| Crystal | Space group | Case | Theory | Remark | Result | measured |
|---|---|---|---|---|---|---|
| ZrTiCu (110) surface | I4mm, tetragonal | 8.6 Å film | r2SCAN+SOC | - | computed band gap 0.00 eV | - |
| TaMn2Ge (110) surface | Fm-3m, cubic | 10.4 Å film | rMS-RPBEl | - | magnetic moment 1.31 μB/atom | - |
| WPt5 (100) surface | Cmmm, orthorhombic | 5.8 Å film | HISS | - | computed band gap 0.00 eV | - |
| CsCl-type TiCo | - | Rh atom occupying a Ti lattice site (Rh_Ti), 1 in 16 | DFT (PBEsol) | - | density of states within about 0.4 eV of the Fermi level 0.995 states/eV per atom; spin polarisation near the Fermi level 7.15 %; net spin moment of the cell 3.906 μB; largest spin moment on one atom 0.467 μB | - |
| ordered RbCl0.8I0.2 | I4/mmm, tetragonal | - | r2SCAN meta-GGA | - | formation energy -2.11 eV/atom | - |
| Sc10Ge3As3 | P-62m, hexagonal | - | DFT (PBEsol) | - | density of states within about 0.4 eV of the Fermi level 0.744 states/eV per atom | - |
| GaAl3P2As2 | R3m, rhombohedral | - | HSE06 hybrid DFT | - | computed widest gap near the Fermi level 2.097 eV; computed gap between filled and empty levels 2.097 eV | - |
| tetragonal AGS | - | Nb atom occupying a Ga lattice site (Nb_Ga), 1 in 8 | r2SCAN0 | doubtful | computed widest gap near the Fermi level 2.098 eV | undoped AgGaS2 (chalcopyrite, I-42d): band gap 2.73 eV (300 K) |
| HgGa4As4S | R3m, rhombohedral | - | MACE-MPA-0 (machine-learned potential) | without LO-TO splitting | highest zone-center phonon 310 cm-1 | - |
| Ga2Al4AsSb5 | P3m1, trigonal | neutral Al vacancy (V_Al) (site 2 of 4), 36-atom cell | DFT (PBEsol) | doubtful | net spin moment of the cell 0.277 μB; largest spin moment on one atom 0.037 μB | - |
| 2H-tungsten(IV) selenide | - | Co atom occupying a W lattice site (Co_W), 1 in 8 | r2SCAN+rVV10 | - | lattice constant a 3.319 Å; lattice constant c 13.09 Å; mean distance from the doped site to its 6 nearest neighbours 2.475 Å; change in volume per atom 0.191 % | - |
| Mg2Pb2SnS5 | R3m | neutral S vacancy (site 5 of 5), 30-atom cell, from the pure elements | SOGGA | doubtful: it includes the strain energy of another functional's geometry | formation energy 2.65 eV | - |
| Rb2Li4Ac2Bi3Sb | Cm, monoclinic | - | HSE06 hybrid DFT | - | elastic Debye temperature 181.8 K | - |
| MgFeCr4O8 | Imm2 | neutral H interstitial, 28-atom cell, from the pure elements | DFT (PBEsol) | - | formation energy 1.19 eV | - |
| SrRhSn | P4/nmm | (100) surface, 6.7 Å film | MS-PBEl | - | work function 2.75 eV | - |
| YIrGe | Pnma | (010) surface, 8.5 Å film | r2SCAN meta-GGA | - | work function 3.70 eV | - |
| PbZnO2 | P4mm | - | rev-vdW-DF2 | - | computed band gap 0.30 eV | - |
| MoPt3Cu2 | P4/mmm | (101) surface, 10.7 Å film | vdW-DF | doubtful: it includes the strain energy of another functional's geometry | surface energy 1.75 J/m2 | - |
| Ba2ZnSi2SO6 | P1, triclinic | middle pair | HSE06 hybrid DFT | - | lattice constant a 7.030 Å; lattice constant b 7.082 Å; lattice constant c 8.600 Å; shortest distance between the two S atoms 3.552 Å | - |
| Ta4WRu | P4/mmm | - | PET-OMat-S (machine-learned potential) | - | shear modulus (Hill average) 84.29 GPa; Young's modulus (Hill average) 224.4 GPa; elastic constant C11 337.0 GPa; elastic constant C12 176.4 GPa; elastic constant C13 161.3 GPa; elastic constant C33 325.2 GPa | - |
| Sc2Fe3Si (10-10) surface | P63/mmc, hexagonal | 8.5 Å film | DFT (PBEsol) | - | density of states within about 0.2 eV of the Fermi level 0.972 states/eV per atom; spin polarisation near the Fermi level -16.50 %; largest spin moment on one atom 2.196 μB | - |
| LaNiO3 (010) surface | C2/c, monoclinic | 10.9 Å film | r2SCAN meta-GGA | - | density of states within about 0.2 eV of the Fermi level 0.136 states/eV per atom; spin polarisation near the Fermi level 88.84 %; largest spin moment on one atom 1.006 μB | - |
| Hf2CN | Pmm2 | S substituting for N (site 3 of 4), 1 in 8 | MACE-MPA-0 (machine-learned potential) | - | substitution energy 2.22 eV | - |
| ZrNH | F-43m, cubic | neutral H vacancy (V_H), 48-atom cell | r2SCAN meta-GGA | - | computed widest gap near the Fermi level 2.018 eV; computed gap between filled and empty levels 0.000 eV | - |
| anatase TiO2 | I41/amd | Gd substituting for Ti, 1 in 10 | r2SCAN+SOC | - | net spin moment of the cell 5.976 μB; largest spin moment on one atom 6.684 μB; largest orbital moment on one atom, in size 0.023 μB | - |
| Ti2Cr2C3N | R-3m | - | DFT-LDA | - | density of states within about 0.4 eV of the Fermi level 0.547 states/eV per atom | - |
| ordered LiBr0.5I0.5 (010) surface | Cm, monoclinic | 10.8 Å film | HSE06 hybrid DFT | - | ionization potential 7.28 eV | - |
| MnAu5Al | P4/mmm | - | MACE-MPA-0 (machine-learned potential) | - | volume 18.2 Å³/atom | - |
| FrSbO3 | P-1, triclinic | neutral Fr vacancy (V_Fr), 30-atom cell, from the pure elements | optB86b-vdW | doubtful: it includes the strain energy of another functional's geometry | formation energy 4.96 eV | - |
| Hf3MnN | Cmcm | (110) surface, 12.4 Å film | r2SCAN meta-GGA | doubtful | mean distance to the nearest neighbour 2.292 Å; distance between the film's outermost nuclei 11.68 Å; shortest distance between two atoms 2.103 Å | - |
| BaSr3Po4 | Pm-3m | - | r2SCAN meta-GGA | - | hole mass (harmonic mean over directions) 0.306 m_e; shear modulus (Hill average) 18.60 GPa; Young's modulus (Hill average) 46.26 GPa; energy of mixing from BaPo and SrPo in the Fm-3m structure 16.34 meV/atom; Poisson's ratio (Hill average) 0.244; longitudinal speed of sound in a polycrystal 2.999 km/s | - |
| Bi4Se2S | C2/m, monoclinic | - | SCAN+rVV10 | - | density of states within about 0.4 eV of the Fermi level 0.145 states/eV per atom | - |